Calculated properties

Crystal & Symmetry & System & Functional & Mean distance from N to 3 C neighbours (for the defect's N) [Å] \\
\hline
C & Fd-3m & N on C's site, charge 0, C3v symmetry & PBEsol at r2SCAN's lattice & 1.474 \\